Task: estimate the r2SCAN result for TiMo (Cmmm).
Answer: states at the Fermi level 1.13 per eV per atom